With r2SCAN+rVV10, we obtain for hexagonal tantalum disilicide (0001) on a hexagonal molybdenum disulfide (0001) substrate a shortest distance across of 2.55 Å and an interface dipole of -0.564 eV.
With r2SCAN+rVV10, we obtain for fcc platinum(110) on a cubic lanthanum oxide (110) substrate a shortest distance across of 2.06 Å and an interface dipole of 3.13 eV.
With r2SCAN+rVV10, we obtain for AlB2-type yttrium disilicide (10-10) on a tetragonal AlInAs2(100) [zincblende (110)] substrate a shortest distance across of 2.39 Å and an interface dipole of 0.206 eV.
Calculations on hexagonal Zr5Si3(0001) on a tetragonal thallium indium diselenide (100) substrate with r2SCAN+rVV10 yield a shortest distance across of 2.58 Å and an interface dipole of -1.91 eV.
Calculations on P6/mmm YSi2(11-20) on P63/mmc InSe(0001) with r2SCAN+rVV10 yield a shortest distance across of 3.07 Å and an interface dipole of -0.313 eV.
Calculations on hexagonal dysprosium(10-10) on a cubic barium telluride (100) substrate with r2SCAN+rVV10 yield a shortest distance across of 3.09 Å and an interface dipole of 0.889 eV.
Calculations on fcc silver(110) on a cubic indium oxide (110) substrate with r2SCAN+rVV10 yield a shortest distance across of 2.28 Å and an interface dipole of -0.304 eV.
Calculations on R-3m RbErO2(10-14) on P41212 SiO2(100) with r2SCAN+rVV10 yield a shortest distance across of 1.60 Å and an interface dipole of -1.79 eV.
With r2SCAN+rVV10, we obtain for Pm-3m VIr3(100) on P-43m Cu3VS4(100), fit 2 a shortest distance across of 2.30 Å and an interface dipole of 0.168 eV.
With r2SCAN+rVV10, we obtain for tetragonal copper dialuminide (110) on a monoclinic niobium pentoxide (100) substrate a shortest distance across of 1.77 Å and an interface dipole of -0.456 eV.
Calculations on orthorhombic AuSn4(010) on a hexagonal cadmium sulfide (10-10) substrate with r2SCAN+rVV10 yield a shortest distance across of 2.62 Å and an interface dipole of -0.537 eV.
Calculations on tetragonal Sr2Nb5O9(001) on a tetragonal CZTSe(100) substrate with r2SCAN+rVV10 yield a shortest distance across of 3.03 Å and an interface dipole of -3.23 eV.